With r2SCAN meta-GGA, we obtain for a hydrogen interstitial defect in h-boron nitride in P6_3/mmc (at the measured lattice, charge +1, C3v symmetry, atom: the defect's H, with 1 N as neighbours) a H···N distance to the nearest acceptor that the N–H bond points toward of 2.5 Å, a N···N separation in the N–H···N contact with the nearest acceptor that the bond faces of 3.41 Å and a donor–hydrogen–acceptor angle for N–H and the nearest acceptor it faces (N) of 146 deg.